First-principles data

Compound & Space group & Case & Method & Largest local spin magnetic moment μ$_{spin}$ [μ_B] \\
\hline
CsKMnF$_6$ & F$\bar{4}$3m & lattice fixed to that of CsRbMnF$_6$ & PBE+U & 2.937 \\